Calculated properties

- γ-InSe (R3m) with Sn on 2% of the In sites (3.4×10²⁰ cm⁻³), bulk layered crystal, periodic array of neutral dopants, site beside 3 Se and 1 In (in its layer's upper half, along z), at the undoped r2SCAN+rVV10 lattice, a competing form, site symmetry 3m: r²SCAN+rVV10 (remark: not checked against measurements) energy relative to the preferred form with site symmetry m 0.03 eV, ⟨dNN⟩ around Sn 2.774 Å, shortest Sn nearest-neighbor distance 2.696 Å, maximum nearest-neighbor (NN) distance d_max of Sn 3.007 Å, Sn off-center displacement 0.13 Å, mag. moment/dopant 0.81 μ_B
- reaction Ni(CH2CHCH2)(Cp)* → Ni(Cp)* + CH2CHCH2* on Si-terminated NiSi2(111) precovered with 5.2 I per nm², slab area 1.15 × 10⁻¹⁴ cm² per cell: rev-vdW-DF2 (remark: this method missed its lab check on clean surfaces' barriers) activation energy from the adsorbed reactant 0.68 eV
- bare a-Al2O3, etch step Cl2(g) → Cl (on 1 Al) + Cl (on 1 O), with the surface's Al-O formed (Cl2 breaking its Cl-Cl bond), simulation box with 1.11 nm² in-plane area: transition-state theory on HSE06-D3(BJ)//r²SCAN+rVV10 (remark: not checked against measurements; one patch of a glass that a learned potential made) log base 10 of the number of barrier crossings per second per open site from the gas at 25 °C and 1 Torr -0.1, log base 10 of the number of barrier crossings per second per open site from the gas at 250 °C and 1 Torr 0.8, log base 10 of the number of barrier crossings per second per open site from the gas at 600 °C and 1 Torr 1.4, log10 k (k in s⁻¹, reaction from the adsorbed state, 25 °C) 1.9, log10 k (k in s⁻¹, reaction from the adsorbed state, 250 °C) 6.4, log10 k (k in s⁻¹, reaction from the adsorbed state, 600 °C) 8.7
- α-quartz SiO2 (P3221), N on O's site next to interstitial Li, net spin 1 μB at charge -1 and 0 μB at charge -2, in a metastable form at charge -1: hybrid DFT (HSE06) (remark: one charge is never the lowest (negative U); the pair isn't bound at some charges; from an extrapolated curve; such values missed their lab check) relaxation energy in charge state -2, from the equilibrium geometry of charge state -1 2.98 eV
- SiH2I adsorbed on Ni/Si-terminated NiSi(111) precovered with 1.9 (EtCp) per nm², slab area 1.54 × 10⁻¹⁴ cm² per cell: rev-vdW-DF2 (remark: this method missed its lab check on clean surfaces; the clean surface's cell may differ in width) shift in adsorption energy vs. the clean surface (positive if weaker) -0.03 eV
- bare Co(0001), reaction TaCl5 → TaCl4* + Cl* (dissociative adsorption), 0.84 nm² cell: r²SCAN+rVV10 Bader atomic charge Q(Co) of the reacting atom in the transition-state structure -0.33 e, Bader atomic charge Q(Ta) of the reacting atom in the transition-state structure 2.02 e, Bader atomic charge Q(Cl) of the reacting atom in the transition-state structure -0.59 e
- single Nb atom on free-standing monolayer 1H-WSe2 with one Se of the top layer substituted by O, at its most stable site: r²SCAN+rVV10 (remark: at its deepest site the atom has taken the place of one W, which it pushed off; a lower state that displaces an atom of the sheet isn't counted) height above the mid-plane of the sheet 0.48 Å, Bader charge on the Nb atom 1.48 e, Hirshfeld atomic spin moment, Nb 0.12 μ_B, N↑ − N↓ 1 μ_B, minimum Nb–O separation 2.01 Å, minimum Nb–Se separation 2.52 Å
- titanium trialuminide (I4/mmm, tetragonal), vacancy-mediated migration of niobium, from substitutional Nb on the Al sublattice plus an Al vacancy, the most stable pair having Nb on an Ti site: RPBE on r²SCAN geometries (remark: not checked against measurements; the host rearranges differently round the pair and the lone vacancy) impurity–vacancy binding energy (positive if attractive) 0.47 eV